Simulation summary

## IrAl intermetallic (#221), free-standing [111] NW (diameter 0.81 nm), 20 atoms per unit cell, composition Al$_{10}$Ir$_{10}$
RPBE on rescaled r2SCAN geometries results
Fermi-level DOS per atom: 0.619 states/(eV atom)

## titanium (#194), phosphorus atoms randomly occupying titanium lattice sites, c = 6.2/100 per lattice site
LDA on PBEsol geometries results
remark: many defects may have changed form on relaxing; a cell changed shape, which a film might not allow
Fermi-level DOS per atom: 1.1 states/(eV atom)

## platinum monosilicide (#62), free-standing [100] NW (diameter 0.45 nm), 6 atoms per unit cell, composition Pt$_{3}$Si$_{3}$
PBEsol + non-self-consistent spin-orbit coupling on rescaled r2SCAN geometries results
remark: partly reconstructed from the ideal cut
broadened density of states at the Fermi level (E$_{F}$ in the band gap): 0.0014 states/(eV atom)

## WC (P-6m2), free-standing 4.12 nm thick (0001) film, 29 atomic layers, both faces W-terminated
RPBE on rescaled r2SCAN geometries results
Fermi-level DOS per atom: 0.163 states/(eV atom)

## scandium trialuminide (#221), free-standing (110) nanofilm (thickness 1.88 nm), atomic layers: 13, termination: Al on both faces
RPBE on rescaled r2SCAN geometries results
Fermi-level DOS per atom: 0.489 states/(eV atom)

## dipalladium silicide (#189), randomly located oxygen interstitial defects (O_i), c = 3.2/100 per lattice site
r2SCAN on PBEsol geometries results
remark: many defects may have changed form on relaxing; a cell changed shape, which a film might not allow
Fermi-level DOS per atom: 0.23 states/(eV atom)

## molybdenum (#229), free-standing (110) nanofilm (thickness 0.45 nm), 2-atomic-layer-thick film
PBEsol + non-self-consistent spin-orbit coupling on rescaled r2SCAN geometries results
Fermi-level DOS per atom: 0.985 states/(eV atom)

## Ru (P63/mmc), free-standing 0.86 nm diameter [10-10] nanowire, 20 atoms per repeat
PBEsol on rescaled r2SCAN geometries results
remark: functionals differ widely on its moments
Fermi-level DOS per atom: 1.61 states/(eV atom)

## amorphous-phase Ta$_{54}$C$_{36}$N$_{10}$, quenched from the melt
DFT (PBEsol) results
remark: some light atoms bonded to each other; one sample is partly crystalline; a learned potential made the glass
DOS(E$_{F}$): 0.36 states/(eV atom)

## Ta2N (P-3m1), randomly placed Si atoms on Ta sites, 6.1 per 100 lattice sites, or 9% of the Ta sites
r2SCAN on PBEsol geometries results
remark: many defects may have changed form on relaxing; a cell changed shape, which a film might not allow
Fermi-level DOS per atom: 0.39 states/(eV atom)

## tungsten silicide (#139), free-standing [110] NW (diameter 0.58 nm), 9 atoms per unit cell, composition W$_{3}$Si$_{6}$
RPBE on rescaled r2SCAN geometries results
remark: partly reconstructed from the ideal cut
Fermi-level DOS per atom: 1.01 states/(eV atom)

## TaSi2 (P6222), randomly placed Ta vacancies, 5.8 per 100 lattice sites, or 17% of the Ta sites
LDA on PBEsol geometries results
Fermi-level DOS per atom: 0.30 states/(eV atom)

## ruthenium monoaluminide (#221), random distribution of aluminum vacancies, defect-to-lattice-site ratio 6.1:100, corresponding to 12% of the aluminum positions
r2SCAN on PBEsol geometries results
remark: run without spin, though such a defect may be magnetic
Fermi-level DOS per atom: 0.82 states/(eV atom)

## cobalt monoaluminide (#221), free-standing (110) nanofilm (thickness 3.99 nm), 20-atomic-layer-thick film
DFT (PBEsol) results
Fermi-level DOS per atom: 0.363 states/(eV atom)

## titanium(III) nitride (#225), free-standing (100) nanofilm (thickness 2.96 nm), 14-atomic-layer-thick film
DFT (r2SCAN) results
Fermi-level DOS per atom: 0.408 states/(eV atom)

## nickel monoaluminide (#221), randomly located hydrogen interstitial defects (H_i), c = 2.8/100 per lattice site
DFT (PBEsol) results
Fermi-level DOS per atom: 0.36 states/(eV atom)

## moly disilicide (#139), random distribution of silicon vacancies, defect-to-lattice-site ratio 3.2:100, corresponding to 5% of the silicon positions
DFT (PBEsol) results
Fermi-level DOS per atom: 0.45 states/(eV atom)

## tantalum monoarsenide (#109), free-standing (100) nanofilm (thickness 0.52 nm), 3-atomic-layer-thick film
RPBE on rescaled r2SCAN geometries results
Fermi-level DOS per atom: 0.611 states/(eV atom)

## titanium disilicide (#70), free-standing [001] NW (diameter 0.79 nm), a < b < c setting, 30 atoms per wire unit cell, composition Ti$_{10}$Si$_{20}$
RPBE on rescaled r2SCAN geometries results
remark: partly reconstructed from the ideal cut
broadened density of states at the Fermi level (E$_{F}$ in the band gap): 0.184 states/(eV atom)

## ruthenium monosilicide (#221), free-standing (111) nanofilm (thickness 1.77 nm), atomic layers: 21, termination: Si on both faces
PBEsol + non-self-consistent spin-orbit coupling on rescaled r2SCAN geometries results
Fermi-level DOS per atom: 0.172 states/(eV atom)

## elemental rhodium (#225), free-standing (111) nanofilm (thickness 0.66 nm), slab of 3 atomic layers, ordered H adlayer (8 atoms/nm²) on the top surface
DFT (r2SCAN) results
remark: magnetic here, unlike the bulk, perhaps spuriously; functionals differ widely on its moments
density of states at the Fermi energy per conductor atom: 1.37 states/(eV atom)

## rhodium aluminide (#221), randomly located carbon interstitial defects (C_i), c = 2.8/100 per lattice site
r2SCAN on PBEsol geometries results
remark: a cell changed shape, which a film might not allow
Fermi-level DOS per atom: 0.34 states/(eV atom)

## elemental tantalum (#229), free-standing [111] NW (diameter 0.98 nm), 12-atom repeat unit
DFT (r2SCAN) results
remark: magnetic here, unlike the bulk, perhaps spuriously; functionals differ widely on its moments
Fermi-level DOS per atom: 0.835 states/(eV atom)

## copper dialuminide (#140), copper atoms randomly occupying aluminum lattice sites, defect-to-lattice-site ratio 6.2:100, corresponding to 9% of the aluminum positions
r2SCAN on PBEsol geometries results
Fermi-level DOS per atom: 0.35 states/(eV atom)